Computed values

Formula  Space group  System  Theory  Remark  Specific surface energy [J/m²]
CoPt₂ (110) surface  I4/mmm, tetragonal  9.6 Å thick  DFT (PBEsol)  -  2.52
Pt₄Cu (100) surface  I4/m, tetragonal  9.1 Å thick  DFT (PBEsol)  -  2.58
Hf₂Ta₃ (001) surface  C2/m, monoclinic  14.5 Å thick  PET-OMat-S (machine-learned potential)  -  1.95
Sc₂SbTe (112̄0) surface  R3̄m, rhombohedral  4.1 Å thick  PET-MAD-S 1.6 (machine-learned potential)  -  0.79
Cd₂SnO₄ (110) surface  Pbam, orthorhombic  9.7 Å thick  DFT (PBEsol)  -  1.12
In3NAsSb  Cm  (010) surface, 8.2 Å film  r2SCAN+SOC  doubtful: it includes the strain energy of another functional's geometry  0.44
MgHf₄N₅ (001) surface  I4/m, tetragonal  8.9 Å thick  DFT (PBEsol)  -  1.61
ordered Ta₀.₈Nb₀.₂C (001) surface  I4/m, tetragonal  6.7 Å thick  hybrid DFT (HSE06)  doubtful: it includes the strain energy of another functional's geometry  1.67
VPd₅ (010) surface  Cmmm, orthorhombic  5.7 Å thick  HISS  doubtful: it includes the strain energy of another functional's geometry  1.27
CaGeSeO₆ (112̄0) surface  P312, trigonal  4.9 Å thick  hybrid DFT (HSE06)  -  0.76
ScNb₂B₄ (010) surface  Immm, orthorhombic  6.7 Å thick  DFT (PBEsol)  -  3.97
Sr₂Pd (101) surface  I4/mcm, tetragonal  10.1 Å thick  DFT (PBEsol)  -  0.51